compound & symmetry & theory & remark & energy of mixing from LaScO3 and YScO3 in the Pnma structure [meV/atom] \\
\hline
LaY3Sc4O12 & Pm & LDA & doubtful: it includes the strain energy of another functional's geometry & 9.463 \\